We ran DFT (r2SCAN) on orthorhombic Mg3CdO4 in Cmmm (remark: without LO-TO splitting) and found that its maximum zone-center phonon frequency (no LO-TO splitting) is 588 cm^-1.
When monoclinic K2Zn2Si8O19 in C2 is calculated with DFT (r2SCAN) (remark: without LO-TO splitting), the maximum zone-center phonon frequency (no LO-TO splitting) is 1193 cm^-1.
When cubic quadruple perovskite CdMn7O12 is calculated with r²SCAN+U (remark: without LO-TO splitting), the maximum zone-center phonon frequency (no LO-TO splitting) is 593 cm^-1.
We ran DFT (r2SCAN) on orthorhombic rubidium chromate in Pnma (remark: without LO-TO splitting) and found that its maximum zone-center phonon frequency (no LO-TO splitting) is 967 cm^-1.
When Rb5(HF2)F4·2H2O in Pccn is calculated with DFT (r2SCAN) (remark: without LO-TO splitting), the maximum zone-center phonon frequency (no LO-TO splitting) is 3158 cm^-1.
We ran r²SCAN+rVV10 on monoclinic SrSe2F10 in C2/c (remark: without LO-TO splitting) and found that its maximum zone-center phonon frequency (no LO-TO splitting) is 658 cm^-1.
We ran r²SCAN+U on monoclinic Ni3Se4O10Cl2 in C2/m (remark: without LO-TO splitting) and found that its maximum zone-center phonon frequency (no LO-TO splitting) is 868 cm^-1.
We ran DFT (r2SCAN) on rhombohedral Ba3Rh2RuO9 in R3m (remark: has imaginary modes; without LO-TO splitting) and found that its maximum zone-center phonon frequency (no LO-TO splitting) is 679 cm^-1.